Simulation summary

With r2SCAN with HSE06 band edges, we obtain for the point defect F$_{\mathrm{O}}$ in K$_2$ZrGe$_2$O$_7$ [C2/c, No. 15] (Wyckoff site 8f, x = 0.13, y = 0.06, z = 0.46, optimal growth conditions for forming this defect) a ΔE$_f$(q = +1) with the Fermi energy at the VBM of -2.61 eV, a ΔE$_f$(q = 0) with the Fermi energy at the VBM of 1.77 eV and a ΔE$_f$(q = -1) with the Fermi energy at the VBM of 5.74 eV. With r2SCAN+rVV10, we obtain for the (110) Ag$_2$Ga$_2$Te$_3$Se surface [C2, No. 5] (Ag termination above Te, from the bulk band edges) a conduction band minimum below the vacuum level of 4.2 eV. With r2SCAN with HSE06 band edges, we obtain for the point defect F$_{\mathrm{S}}$ in La$_3$CuGeS$_7$ [P6$_3$, No. 173] (6c site at fractional coordinates (0.11, 0.59, 0.73), growth optimized for forming this defect) a ΔE$_f$(q = +1) with the Fermi energy at the VBM of 0.04 eV and a ΔE$_f$(q = -1) with the Fermi energy at the VBM of 3.19 eV. Calculations on Ga$_{\mathrm{i}}$ migration in carborundum (SiC) (3C, charge state +3) with r²SCAN (remark: this method missed its lab check) yield a 3D migration barrier of 2.74 eV. Calculations on a self-trapped hole in strontium gallate (SrGa$_2$O$_4$) [P2$_1$, No. 4] with r²SCAN yield a polaron stabilization energy of 1.02 eV, a trap level above the valence band edge of 2.37 eV, a lattice deformation energy of 1.35 eV and a migration barrier of 0.49 eV. With r²SCAN, we obtain for As on Ga's site next to N on As's site in zinc-blende GaAs [F-43m] an E$_b$ (isolated defects minus complex) for As$_{\mathrm{Ga}}^{×}$ + N$_{\mathrm{As}}^{×}$ -> (As$_{\mathrm{Ga}}$-N$_{\mathrm{As}}$)$^{×}$ of 0.96 eV. With DD-RSH-CAM, we obtain for the point defect Co$_{\mathrm{Hf}}$ in K$_2$HfH$_6$ [P-62m, No. 189] (remark: further charges may be stable) a (0/−) defect level above the top of the valence band of 4.00 eV, a (0/−) defect level below the bottom of the conduction band of 2.13 eV, a (−/2−) defect level above the top of the valence band of 4.75 eV and a (−/2−) defect level below the bottom of the conduction band of 1.38 eV. Calculations on the point defect v$_{\mathrm{Cu}}$ in stannite Cu$_2$HgSnS$_4$ with r2SCAN with HSE06 band edges yield a (0/−) defect level above the top of the valence band of 0.03 eV and a (0/−) defect level below the bottom of the conduction band of 0.66 eV. With r²SCAN, we obtain for the (001) LaRh$_2$Ge$_2$ surface [I4/mmm, No. 139] (Ge termination above 2 Rh) a vacuum work function of 4.6 eV. Calculations on the point defect Ag$_{\mathrm{i}}$ in silver orthothiophosphate (Ag$_3$PS$_4$) [Pmn2$_1$, No. 31] with HSE yield a (+/−) defect level above the top of the valence band of 1.70 eV and a (+/−) defect level below the bottom of the conduction band of 0.54 eV. With r2SCAN with HSE06 band edges, we obtain for the point defect H$_{\mathrm{i}}$ in YBiO$_4$ [P2/c, No. 13] (in equilibrium with the host's decomposition products) a ΔH$_f$ (E$_F$ = E$_{VBM}$ + E$_g$/2) of -0.22 eV. Calculations on the point defect Mo$_{\mathrm{V}}$ in Mg$_2$VN$_3$ [Cmc2$_1$, No. 36] with r2SCAN with HSE06 band edges (remark: further charges may be stable) yield a zero-phonon line for hole capture in charge state 0 of 2.42 eV, a reorganization energy for hole capture by the q = 0 defect of 0.45 eV, a ⟨ħω⟩ (h⁺ capture, initial q = 0) of 84 meV, a lower bound to the Huang-Rhys S factor for hole capture at a centre in charge state 0 of 5.4, a crossing-point barrier for nonradiative multiphonon hole capture by the center in charge state 0 of 2.15 eV and an emission maximum assuming radiative hole capture by a center of charge 0 of 1.97 eV. With r²SCAN, we obtain for a (100)-oriented surface of dilead trioxide (Pb$_2$O$_3$) [P2$_1$/c, No. 14] (Pb termination above O and O, from the bulk band edges) a valence band maximum below the vacuum level of 5.6 eV. With r2SCAN with HSE06 band edges, we obtain for the point defect Hf$_{\mathrm{i}}$ in lithium metahafnate (Li$_2$HfO$_3$) [C2/c, No. 15] (remark: further charges may be stable) a (−/2−) defect level above the top of the valence band of 5.73 eV and a (−/2−) defect level below the bottom of the conduction band of 0.29 eV. With r²SCAN, we obtain for the (001) Rb$_3$NpO$_4$(OH)$_2$·H$_2$O surface [P2$_1$/c, No. 14] (Rb termination above O) an E$_{surf}$ of 0.3 J m⁻². With r²SCAN, we obtain for the (10-10) surface of Hf2N2S [P-3m1] (ending in half a plane of S over HfN, from the bulk band edges) a valence band maximum below the vacuum level of 5.8 eV.